Ag2AsTeS4 (P1) | r²SCAN+rVV10 | heat of formation: -0.04 eV/atom
MgZn2Ga8 (C2/m) | r²SCAN | abs(CQ) for Zn: 4.53 MHz | highest ν_NQR(Zn): 1.35 MHz
La4FeOS6 (P63mc) | r²SCAN | energy above the convex hull: 32 meV atom⁻¹ | cohesive energy (E_coh): 5.78 eV/atom | density ρ: 5.12 g/cm3
Ag2HgSnSe2S2 (Fmm2) | HSE06 | calculated electronic band gap: 0.59 eV
Pb4SnSe5 (R-3m) | r²SCAN+rVV10 | hole effective mass mh* in the (001) plane: 0.13 m_e | c-axis hole effective mass: 0.12 m_e
Cu2CoSeO6 (P-1) | r²SCAN+U | E(VB) − E(VB−1) in the spin channel of the valence-band maximum: 0.05 eV
AgIn3As2S2 (P-4m2) | r²SCAN+rVV10 | effective mass of electrons in the (001) plane: 0.043 m_e | electron effective mass along c: 0.068 m_e
Mg2Pd4Pt3 (C2/m) | r²SCAN | ρ × λ (worst axis): 20.8 ×10⁻¹⁶ Ω m²
CuPdO3 (P-1) | r²SCAN | heat of formation: -0.56 eV/atom
TlCrO3 (Pnma) | r²SCAN+U | size of the spin moment per chromium atom with spin-orbit interaction included: 2.41 μ_B
AgWO4 (P2/c) | r²SCAN | effective mass of holes at 9° to the bc-plane normal: 1.2 m_e | hole eff. mass (b direction): 2.9 m_e | mh* (9° from c): 5.1 m_e
Rb2RuBr4F2 (C2/m) | r²SCAN+rVV10 | electron DOS mass mde: 25 m_e | effective DOS Nc (T = 300 K): 3.2e+21 per cm³ | energy difference from the first conduction band to the next with the same spin: 0.00 eV | effective mass of a hole (m*h): 2.8 m_e | hole DOS effective mass: 4.1 m_e | Nv at room temperature: 2.1e+20 per cm³
Ag3Cd2RuO6 (C2/m) | r²SCAN | cell volume per atom: 14.6 A^3/atom
RaCaI4 (P2/c) | r²SCAN+rVV10 | heat of formation: -1.91 eV/atom
α-sodium manganese dioxide | r²SCAN+U | me* along b: 0.78 m_e | electron m* at 17° relative to the a–b plane normal: 5.2 m_e | electron mass 17° off the a-axis: 13 m_e
NiPtCu3 (Pnma) | r²SCAN | calculated band gap including spin-orbit coupling: 0.00 eV
Ba3Te2S (P-3m1) | r²SCAN+rVV10 shifted to the HSE06 gap | calculated offset of the absorption onset above the band gap: 0.38 eV | absorption threshold for vertical transitions at α = 10 μm⁻¹: 2.96 eV | α at 589 nm (direct transitions only): 0.00 per μm | ideal PCE at 0.5 μm absorber thickness (direct transitions only): 7.6 %
K4Np3HfS8 (R-3m) | r²SCAN+rVV10 | nearest-neighbour bond length d(Hf–S): 2.62 angstrom | nearest-neighbour bond length d(Np–S): 2.80 angstrom | nearest-neighbour bond length d(K–S): 3.12 angstrom
Cr2SeS2 (Immm) | r²SCAN | cell volume per atom: 19.0 A^3/atom
Mg16VAl12 (R3m) | r²SCAN | magnetic moment: 0.00 μ_B/atom
ZrTaMnRu (P4mm) | r²SCAN | principal EFG component Vzz at the Ru site: -0.01 ×10²¹ V/m²
SrTmCuSe3 (Cmcm) | r²SCAN | energy separation ΔE to the next valence band: 0.00 eV
TlPb2PuCl8 (P2/m) | r²SCAN+U | onset of opposite-spin states below the top of the valence band: 0.67 eV | E_CBM(opposite spin) − E_CBM: 1.01 eV
NaLiZn3O4 (Cm) | r²SCAN shifted to the HSE06 gap | long-wavelength limit of the optical refractive index n∞: 1.84 | ε∞: 3.39 | refractive index at 589 nm: 1.90 | long-wavelength Δn: 0.035 | 589 nm birefringence: 0.036 | Abbe number Vd: 17
Tl2TiCl5F (I4mm) | r²SCAN+rVV10 | energy above the convex hull: 14 meV atom⁻¹ | cohesive energy (E_coh): 3.78 eV/atom | density ρ: 4.90 g/cm3 | ΔHf (incl. SOC): -1.844 eV/atom
Sr2IrCu3Ge4 (P-4m2) | r²SCAN | spectral extent of optical hyperbolicity: 0.00 eV | mean imaginary part of the interband dielectric function from 800 to 2500 nm: 34
CoRu2Ga3 (P4/mmm) | r²SCAN | volume scaling exponent of the magnetic moment: 5.42 | incompressibility K: 199 GPa
Ag6Al (R-3) | r²SCAN | unscreened intraband plasma energy: 8.10 eV | unscreened plasma energy (minimum over polarisation directions): 7.87 eV | Q_LSP (−ε′/ε″) at 633 nm: 4.7 | absorptance averaged over the solar spectrum in the opaque limit: 15 % | daylight transmission at 10 nm thickness: 52 % | spectral extent of optical hyperbolicity: 0.00 eV
ZnMn2F6 (P42/mnm) | r²SCAN+U | largest sphere-integrated spin magnetic moment: 4.26 μ_B | energy of the most stable non-altermagnetic spin configuration with respect to the most stable altermagnetic one: 0.0 meV per magnetic atom
Rb3SbSe4 (I-43m) | HSE06 | calculated smallest valence-to-conduction band separation at the same k-point: 2.57 eV | calculated band gap including spin-orbit coupling: 2.52 eV | calculated Eg^dir (with SOC): 2.52 eV
K2Tl3InCl6 (C2/m) | r²SCAN+rVV10 | me* along b: 0.31 m_e | electron effective mass along c: 0.37 m_e | me* (⊥ bc): 1.4 m_e
La2Co3RuAs4 (P-4m2) | r²SCAN | principal EFG component Vzz at the La site: -1.56 ×10²¹ V/m² | η of the EFG at La: 0.82 | abs(CQ) for La: 7.78 MHz | highest ν_NQR(La): 1.55 MHz | principal EFG component Vzz at the Ru site: -2.65 ×10²¹ V/m² | η of the EFG at Ru: 0.03